DFT results

V$_{2}$Fe$_{3}$S$_{4}$ (Cm, #8) | MS1 (remark: doubtful: it includes the strain energy of another functional's geometry) | energy of mixing from V5S4 and Fe5S4 in the I4/m structure -9.515 meV/atom
LaScZn$_{4}$ (F-43m, #216) | r2SCAN+SOC | density of states within about 0.4 eV of the Fermi level 0.610 states/eV per atom